Crystal; Space group; Method; Result
K2B3C13; P6/mmm; r2SCAN; "density ρ 1.83 g/cm^3; E_hull (compound itself excluded from the hull) 35 meV/atom; crystal binding energy relative to isolated atoms 6.73 eV/atom; density of states at the Fermi energy 0.17 per eV per atom"
La2Ni2S; R-3m; r2SCAN; "density ρ 6.41 g/cm^3; E_hull (compound itself excluded from the hull) 27 meV/atom; crystal binding energy relative to isolated atoms 5.14 eV/atom; density of states at the Fermi energy 0.72 per eV per atom"
LiSn2O3(OH)3; Pnma; r2SCAN+rVV10; "density ρ 5.08 g/cm^3; E_hull (compound itself excluded from the hull) 8 meV/atom; crystal binding energy relative to isolated atoms 4.36 eV/atom"
Sr11Pb4Ti10O35; P1; r2SCAN; "density ρ 6.00 g/cm^3; E_hull (compound itself excluded from the hull) 46 meV/atom; crystal binding energy relative to isolated atoms 6.06 eV/atom"
HfTiN2; P63/mmc; r2SCAN; "density ρ 9.88 g/cm^3; crystal binding energy relative to isolated atoms 7.03 eV/atom; density of states at the Fermi energy 0.034 per eV per atom"
BaLa5Sb6; C2/m; r2SCAN; "density ρ 5.91 g/cm^3; E_hull (compound itself excluded from the hull) 56 meV/atom; crystal binding energy relative to isolated atoms 4.51 eV/atom; density of states at the Fermi energy 0.48 per eV per atom"
TlCu3Ni3Ga(P2O7)4; P1; r2SCAN+U; "density ρ 4.52 g/cm^3; E_hull (compound itself excluded from the hull) 61 meV/atom"
ScHf9N12; P2/m; r2SCAN; "density ρ 10.98 g/cm^3; E_hull (compound itself excluded from the hull) 12 meV/atom; crystal binding energy relative to isolated atoms 7.32 eV/atom; density of states at the Fermi energy 0.23 per eV per atom"
NiCu16ZnGe6; Pm; HSE06; "density ρ 8.55 g/cm^3; E_hull (compound itself excluded from the hull) 23 meV/atom"
Tm6Ni13Zn3; R-3m; r2SCAN; "density ρ 9.93 g/cm^3; E_hull (compound itself excluded from the hull) 13 meV/atom; density of states at the Fermi energy 0.52 per eV per atom"
Ti7C6Te; P63/mmc; PBEsol; "density ρ 5.68 g/cm^3; E_hull (compound itself excluded from the hull) 50 meV/atom; density of states at the Fermi energy 0.31 per eV per atom"
TlBa2NbO6; Fm-3m; r2SCAN; "density ρ 7.40 g/cm^3; E_hull (compound itself excluded from the hull) -25 meV/atom; crystal binding energy relative to isolated atoms 5.56 eV/atom"